{"compound": "LaCuGa2Al4", "space_group": "P4/mmm", "method": "optB86b-vdW", "formation enthalpy [eV atom⁻¹]": -0.42}
{"compound": "TaMo8", "space_group": "#139", "method": "hybrid DFT (HSE06)", "elastic stiffness constant C33 [GPa]": 519.9, "elastic stiffness constant C44 [GPa]": 111.9, "νH": 0.292, "vL (polycrystal) [km s⁻¹]": 6.406, "speed of sound (shear waves, polycrystal) [km s⁻¹]": 3.472, "elastic Debye temperature θD [K]": 461.1}
{"compound": "Na2Li2SSe", "space_group": "#99", "method": "RS-DDH", "calculated Eg (direct) [eV]": 4.328}
{"compound": "monoclinic wolframite-type copper tungstate", "space_group": "#13", "system": "biaxially strained by +3% in the (010) plane, cell otherwise fixed", "method": "DFT (r2SCAN)", "remark": "not the ground state", "net magnetic moment μ [μ_B/atom]": 0.17}
{"compound": "PdInSb", "space_group": "#129", "method": "DFT (PBEsol)", "lowest zone-centre optic mode frequency (negative when imaginary) [cm^-1]": 69.11, "phonon-limited in-plane resistivity ρab at 300 K [micro-ohm cm]": 17.32, "c-axis ρe-ph at 300 K [micro-ohm cm]": 29.95, "λ": 0.598, "electron mean free path at 300 K [nm]": 6.502}
{"compound": "fluorite-type tin dioxide", "space_group": "#225", "method": "DFT (PBEsol)", "formation enthalpy [eV atom⁻¹]": -1.51, "expt.": "SnO2 (cassiterite, P42/mnm): formation enthalpy -581 kJ/mol (298 K)"}
{"compound": "diyttrium carbide electride", "method": "WC", "DOS near EF (about ±0.2 eV) [states/eV per atom]": 0.933, "average Fermi velocity [10⁵ m/s]": 2.137}
{"compound": "B1 scandium monosulfide", "system": "+3.6% [110] uniaxial strain, lateral dimensions fixed", "method": "DFT (LDA)", "remark": "without LO-TO splitting", "top zone-centre optical mode [cm^-1]": 343}
{"compound": "Ba3As2P4N8O6", "space_group": "#2", "method": "DFT (PBEsol)", "lowest zone-centre optic mode frequency (negative when imaginary) [cm^-1]": 51.67, "orientationally averaged electronic relative permittivity εr,∞": 4.038, "zero-frequency electronic refractive index (directional average)": 2.010}
{"compound": "magnesium metagermanate", "space_group": "#155", "method": "mBJ", "remark": "doubtful", "direction-averaged hole mass mh (harmonic mean) [m_e]": 3.735}
{"compound": "CdHg3Se2Te2", "space_group": "#35", "method": "DFT (r2SCAN)", "remark": "without LO-TO splitting", "top zone-centre optical mode [cm^-1]": 169}
{"compound": "NiCu2Si", "space_group": "I4/mmm", "method": "LDA (VWN)", "DOS near EF (about ±0.2 eV) [states/eV per atom]": 0.356, "average Fermi velocity [10⁵ m/s]": 6.473}
{"compound": "Ca2Rh3Ni", "space_group": "#166", "system": "uniaxial [1-100] strain of -2%", "method": "DFT (PBEsol)", "lowest zone-centre optic mode frequency (negative when imaginary) [cm^-1]": 99.00}
{"compound": "MgO", "space_group": "P42/mnm", "system": "-1.5% uniaxial strain along [110], other dimensions held", "method": "hybrid DFT (HSE06)", "calculated Eg (direct) [eV]": 5.101, "expt.": "unstrained MgO (Fm-3m): band gap 7.8 eV (direct)"}
{"compound": "In3AlP3As", "space_group": "#38", "method": "DFT (r2SCAN)", "formation enthalpy [eV atom⁻¹]": -0.45}
{"compound": "PbGa2Te4", "space_group": "#66", "method": "DFT (PBEsol)", "formation enthalpy [eV atom⁻¹]": -0.30}